compound	case	functional	remark	energy difference from the AbbA BaC stacking order [meV per unit cell]
GaS-supported PtSSe layer (Se-Pt-S bottom to top) in AbbA AcB registry	stacking written from the bottom layer up, anion sites capitalized, lattice mismatch fully accommodated by strain	HSE06-D3(BJ) on r²SCAN+rVV10 geometries	not checked against measurements; sensitive to the layer spacing, which this method didn't relax	107.63